First-principles data

Compound  Case  Theory  Remark  DOS near E_F (about ±0.4 eV) [states/eV per atom]
delta-tungsten carbide  neutral O interstitial defect, 36-atom cell  PBEsol  doubtful: the average over energy may be far from the value at the Fermi level itself, and can even change the other way  0.163